Ni on Ga's site in alpha-Ga2O3 (R-3c) (charge -1, 2 unpaired electrons) was studied in r²SCAN, where its displacement of Ni from the lattice site equals 0.03 Å.